Simulation summary

Compound  Case  Method  Remark  Result
bare TiN(100)  reaction RuCpEt(CO)2 → Ru(C5H5)Et(CO)* + CO* (RuCpEt(CO)2 = dicarbonyl(cyclopentadienyl)(ethyl)ruthenium) at a full inhibitor layer of bis(dimethylamino)dimethylsilane (bound by SiMe2(NMe2)2 → SiC4H12N* + C2H6N*; 1.1 per nm²), 1.78 nm² cell  rev-vdW-DF2//r2SCAN+rVV10  not checked against measurements; from a constrained structure, not a true saddle; its electronic state is in doubt  energy barrier with respect to the adsorbed state 1.46 eV
a-HfO2 (6.7 OH/nm²)  reaction OctPO3H2 → C8H18O3P* + H* (by O-H scission; OctPO3H2 = octylphosphonic acid), in-plane cell area 2.39 nm²  ωB97M-V//r2SCAN+rVV10  r2SCAN+rVV10 missed its lab check on barriers; a lower path may exist; one patch of a glass that a learned potential made  energy barrier with respect to the adsorbed state 0.06 eV; transition-state level, with the zero of energy at the separated reactants -2.27 eV
OH-terminated α-cristobalite SiO2(101) (single silanols, 4.9 OH/nm²)  reaction O-H* + Ru(tmm)(CO)3 → O-Ru(CO)3(tmm·H)* (Ru(tmm)(CO)3 = tricarbonyl(trimethylenemethane)ruthenium), in-plane cell area 1.63 nm²  HSE06-D3(BJ)//r2SCAN+rVV10  r2SCAN+rVV10 missed its lab check on barriers; the saddle may be that of another motion  energy barrier with respect to the adsorbed state 1.22 eV; transition-state level, with the zero of energy at the separated reactants 0.57 eV
H-terminated Si0.5Ge0.5(100)-(2×1) (one H per dimer atom)  reaction Ge-H* + MoOCl4 → Ge-MoOCl3* + HCl, in-plane cell area 1.22 nm²  optB88-vdW//r2SCAN+rVV10  r2SCAN+rVV10 missed its lab check on barriers; an electron probably moves on adsorption; one random arrangement of the alloy  energy barrier with respect to the adsorbed state 0.92 eV